First-principles data

We ran OFR2 on CoPtSi2Sr2 (P-4m2, tetragonal) (+1.6% biaxial strain in the (001) plane) and found that its density of electronic states g(E) within roughly 0.2 eV on either side of the Fermi level is 0.613 states/eV per atom and its avg. in-plane stress (+ = tension) is 1.389 GPa.

We ran revTPSS on Se6WZr3 (R-3, rhombohedral) and found that its density of electronic states g(E) within roughly 0.2 eV on either side of the Fermi level is 0.588 states/eV per atom.

Experimentally, NbO2 (tetragonal, I41/a) has a shear modulus of 97.7 GPa (298 K, Hill average from single-crystal constants, ultrasonic pulse), a Poisson's ratio of 0.319 (296 K, Hill average from single-crystal constants, ultrasonic pulse) and a longitudinal speed of sound of 7.832 km/s (296 K, Hill average from single-crystal constants, ultrasonic pulse). We ran HISS on NbO2 (I41/amd, tetragonal) and found that its density of electronic states g(E) within roughly 0.2 eV on either side of the Fermi level is 0.168 states/eV per atom, its VRH shear modulus G is 112.7 GPa, its modulus of elasticity (Hill average) is 289.8 GPa, its energy per atom referenced to the I41/a structure is 156.5 meV atom⁻¹, its Voigt-Reuss-Hill Poisson ratio ν_VRH is 0.285 and its polycrystalline longitudinal elastic wave velocity v_l is 7.924 km/s.

We ran DFT-r2SCAN on AuNi4Sn (C2/m, monoclinic) (on the lattice of Ni4CuSn) (remark: doubtful: the average over energy may be far from the value at the Fermi level itself, and can even change the other way) and found that its density of electronic states g(E) within roughly 0.2 eV on either side of the Fermi level is 0.763 states/eV per atom.

When CoNi2Si3Ta3 (P3m1, trigonal) is calculated with DFT-PBEsol, the density of electronic states g(E) within roughly 0.2 eV on either side of the Fermi level is 0.570 states/eV per atom.

When Zr5Ru4Co (P4/mmm) (at 9 GPa) is calculated with DFT-PBEsol (remark: doubtful), the density of electronic states g(E) within roughly 0.2 eV on either side of the Fermi level is 0.446 states/eV per atom.

When MoInO2 (R-3m) is calculated with DFT-r2SCAN, the density of electronic states g(E) within roughly 0.2 eV on either side of the Fermi level is 0.440 states/eV per atom and the mean Fermi speed is 5.882 10⁵ m/s.

When Au2LiP2Yb (P-3m1, trigonal) is calculated with BEEF-vdW (remark: doubtful: differences from other cells or methods may come from unequal k-meshes, smearings or other settings), the density of electronic states g(E) within roughly 0.2 eV on either side of the Fermi level is 0.078 states/eV per atom.

When Al2As3B3Sb2 (Imm2, orthorhombic) (+1% uniaxial strain along [010]) is calculated with DFT-PBEsol, the density of electronic states g(E) within roughly 0.2 eV on either side of the Fermi level is 0.223 states/eV per atom, the energy relative to the unstrained structure is 0.641 meV atom⁻¹ and the stress along the uniaxial loading direction (positive for tension) is 0.982 GPa.

When CoPdRhZr (Pmmm, orthorhombic) is calculated with WC, the density of electronic states g(E) within roughly 0.2 eV on either side of the Fermi level is 0.885 states/eV per atom, the mean Fermi speed is 2.862 10⁵ m/s, the electron spin polarization in an energy window around E_F is -65.95 % and the maximum atom-resolved spin moment is 1.427 μB.

We ran DFT-PBEsol on Au3Cu2 (P-3m1, trigonal) (+2.4% uniaxial strain along [11-20]) and found that its density of electronic states g(E) within roughly 0.2 eV on either side of the Fermi level is 0.316 states/eV per atom and its stress along the uniaxial loading direction (positive for tension) is -0.500 GPa.

We ran DFT-r2SCAN on Ni7W (P-6m2, hexagonal) (+3% uniaxial strain along [1-100], other dimensions held) and found that its density of electronic states g(E) within roughly 0.2 eV on either side of the Fermi level is 0.961 states/eV per atom, its energy relative to the unstrained structure is 10.67 meV atom⁻¹ and its stress along the uniaxial loading direction (positive for tension) is 10.28 GPa.

We ran DFT-PBEsol on CrOs3 (Pmmn, orthorhombic) and found that its density of electronic states g(E) within roughly 0.2 eV on either side of the Fermi level is 0.790 states/eV per atom.

We ran DFT-r2SCAN on YbFeIn2 (Cmcm) (remark: doubtful) and found that its density of electronic states g(E) within roughly 0.2 eV on either side of the Fermi level is 1.854 states/eV per atom and its electron spin polarization in an energy window around E_F is -65.99 %.

When FNSiSnZn6 (F-43m, cubic) is calculated with DFT-HSE06 (remark: doubtful), the density of electronic states g(E) within roughly 0.2 eV on either side of the Fermi level is 0.214 states/eV per atom.

We ran DFT-r2SCAN on Ag4Sn (C2/m) (+2.4% biaxial strain in the (100) plane) and found that its density of electronic states g(E) within roughly 0.2 eV on either side of the Fermi level is 0.249 states/eV per atom and its avg. in-plane stress (+ = tension) is 1.509 GPa.